First-principles data

When AlGe2Sb [No. 122] is calculated with SevenNet-l3i5 (machine-learned potential), the bulk modulus K is 60 GPa.
When Zn2PtSc3 [No. 164] is calculated with PET-OMat-S (machine-learned potential), the bulk modulus K is 93 GPa.
When ordered In0.5Al0.5N [No. 156] is calculated with PBEsol, the bulk modulus K is 162 GPa.
When IrCuLaP2 [No. 119] is calculated with PBEsol, the bulk modulus K is 130 GPa.
When Pb2Sn2CGe3 [No. 25] is calculated with PBEsol, the bulk modulus K is 55 GPa.
We ran PBEsol on AuTa5 [No. 12] and found that its bulk modulus K is 215 GPa.
When Mg5CaSe6 [No. 8] is calculated with PBEsol, the bulk modulus K is 45 GPa.
When RhScMg [No. 107] is calculated with PBEsol, the bulk modulus K is 77 GPa.
We ran r2SCAN on MgCdHgSe3 [Cm] and found that its bulk modulus K is 50 GPa.
When Rh2HfSc2 [No. 164] is calculated with PBEsol, the bulk modulus K is 123 GPa.
When PtAg5Y2P2 [No. 42] is calculated with PBEsol, the bulk modulus K is 105 GPa.
We ran r2SCAN on Nb3Ru [Fm-3m] and found that its bulk modulus K is 217 GPa.
We ran PBEsol on ordered In0.5Ga0.5VO4 [No. 12] and found that its bulk modulus K is 92 GPa.
We ran HSE06 on InCd2KSe4 [No. 121] (remark: doubtful: it relaxed to a cell whose proportions differ from the given one's by over 8%) and found that its bulk modulus K is 35 GPa.
When ordered Mg0.25Cd0.25Hg0.5Se [No. 156] is calculated with PBEsol, the bulk modulus K is 50 GPa.
We ran Stillinger-Weber (force field) on ordered Hg0.4Zn0.6S0.2Te0.8 [No. 160] and found that its bulk modulus K is 52 GPa.
When Sr4RaBaS6 [No. 12] is calculated with PET-MAD-S 1.6 (machine-learned potential), the bulk modulus K is 51 GPa.
We ran PET-OMAD-S (machine-learned potential) on Y2Ag2Se3S [Cm] and found that its bulk modulus K is 47 GPa.
We ran r2SCAN on Mo2Ti [No. 69] and found that its bulk modulus K is 208 GPa.
When C3Ge2Si [No. 44] is calculated with PET-MAD-S 1.6 (machine-learned potential), the bulk modulus K is 172 GPa.
When In5CuY [No. 123] is calculated with PBEsol, the bulk modulus K is 66 GPa.
When CsLiHgTe2 [Cmme] is calculated with PET-MAD-S 1.6 (machine-learned potential), the bulk modulus K is 14 GPa.
When In2GaAl2P3Sb2 [Cm] is calculated with MACE-MPA-0 (machine-learned potential), the bulk modulus K is 66 GPa.
We ran PBEsol on CrHf4 [No. 87] and found that its bulk modulus K is 116 GPa.
When W2NbVC2 [No. 6] is calculated with SevenNet-0 (machine-learned potential), the bulk modulus K is 221 GPa.
When FeLu2KO6 [No. 148] is calculated with PBEsol, the bulk modulus K is 82 GPa.
We ran PBEsol on CsClBr6 [No. 166] and found that its bulk modulus K is 10 GPa.
We ran LDA on MgO and found that its bulk modulus K is 173 GPa. Experimentally, MgO (Fm-3m) has a bulk modulus of 163 GPa (periclase, adiabatic).
We ran PBEsol on BaO2 [C2/m] (remark: doubtful: it relaxed to a cell whose proportions differ from the given one's by over 8%) and found that its bulk modulus K is 79 GPa. Experimentally, BaO2 (I4/mmm) has a bulk modulus of 105 GPa.
When MgAg2I4 [No. 111] is calculated with PBEsol, the bulk modulus K is 16 GPa.
We ran PBEsol on Al3PAs2 [No. 186] and found that its bulk modulus K is 77 GPa.
When Ti4GaC2Se [P-6m2] is calculated with PBEsol, the bulk modulus K is 159 GPa.